Simulation summary

A Rh substitutional on vanadium in B2 VRu [Pm-3m, no. 221] (1 out of 16) was studied in PBEsol, where its substitution energy equals -0.04 eV. Rh substituting for Co in VCo3 [Pm-3m] (1 in 24) was studied in GAM, where its substitution energy equals -0.35 eV. A Si substitutional on Ga (9-fold site) in Nb5Ga4 [P63/mcm, no. 193] (1 out of 16) was studied in r²SCAN, where its substitution energy equals -0.61 eV. A Cr substitutional on Si in Ag2ZnSiO4 [Pc, no. 7] (1 out of 4) was studied in r²SCAN (remark: doubtful), where its substitution energy equals 3.22 eV. Within OFR2, an In substitutional on Mg in MgSnSb2 [I-42d, no. 122] (1 out of 10) (remark: doubtful: it includes the strain energy of another functional's geometry) is found to have a substitution energy of 0.64 eV. Within r²SCAN+D3(BJ)+SOC, a Cu substitutional on Au in ZrAu2Ga [Fm-3m, no. 225] (1 out of 16) is found to have a substitution energy of 0.49 eV. A Nb substitutional on W (site 2 of 2) in HfW3C4 [P-1, no. 2] (1 out of 12) was studied in PET-OMat-S (machine-learned potential), where its substitution energy equals -1.77 eV. An As substitutional on Be in Be2Hf [P6/mmm, no. 191] (1 out of 24) was studied in MS-B86bl, where its substitution energy equals -2.24 eV. An Au substitutional on Zn in Cu4Zn4Al [I4/mmm, no. 139] (1 out of 12) was studied in PBEsol, where its substitution energy equals -0.38 eV. Within r²SCAN, a Mn substitutional on Mg in MgCu5 [P6/mmm, no. 191] (1 out of 6) is found to have a substitution energy of 0.67 eV. A Ga substitutional on Y in YAlN2 [Pna21, no. 33] (1 out of 8) was studied in HSE06, where its substitution energy equals 2.40 eV. A Ti substitutional on Nb in TaNb2Mo3 [P4/mmm, no. 123] (1 out of 8) was studied in r²SCAN, where its substitution energy equals 0.18 eV. Pd substituting for Co (site 1 of 2) in Fe13Co2Ni [P4/mmm] (1 in 4) was studied in PBEsol, where its substitution energy equals 0.65 eV. Within r²SCAN+D4, an In substitutional on Cu (site 1 of 2) in Sr2Cu3O5 [Cmmm, no. 65] (1 out of 12) is found to have a substitution energy of -0.90 eV. Within PBEsol, a W substitutional on Nb in NbAs2 [C2/m, no. 12] (1 out of 16) (remark: doubtful) is found to have a substitution energy of 1.30 eV. Within PBEsol, Te substituting for P (6-fold site) in CsRbAuP [Amm2] (1 in 8) (remark: doubtful) is found to have a substitution energy of -0.05 eV. An Al substitutional on Cu in CuPN2 [I-42d, no. 122] (1 out of 8) was studied in PET-OMAD-S (machine-learned potential), where its substitution energy equals -0.36 eV. Within PBEsol, a Bi substitutional on Pd in Pd2B [Pnnm, no. 58] (1 out of 16) is found to have a substitution energy of 2.70 eV. O substituting for C (site 2 of 4) in Hf5Ti2C7 [P-1] (1 in 14) was studied in MS-PBEl (remark: doubtful: it includes the strain energy of another functional's geometry), where its substitution energy equals -4.11 eV. An Ag substitutional on Mg (site 5 of 7) in Mg14ZrAl [Amm2, no. 38] (1 out of 28) was studied in AM05 (remark: doubtful: it includes the strain energy of another functional's geometry), where its substitution energy equals -0.40 eV. A Sc substitutional on Hf in Hf2Ti2Al3 [Cmmm, no. 65] (1 out of 8) was studied in PBEsol, where its substitution energy equals 0.25 eV. Au substituting for Zn (next to 4 Te) in Zn5SSe2Te2 [I-4m2] (1 in 15) was studied in PET-OMat-S (machine-learned potential), where its substitution energy equals 1.24 eV. A B substitutional on C in Sc2RuAgC [P4/mmm, no. 123] (1 out of 6) was studied in PET-MAD-S 1.6 (machine-learned potential), where its substitution energy equals 0.81 eV. A Ga substitutional on Zn (site 2 of 3) in ScHf2Zn9 [C2/m, no. 12] (1 out of 27) was studied in PET-OMat-S (machine-learned potential), where its substitution energy equals -0.09 eV.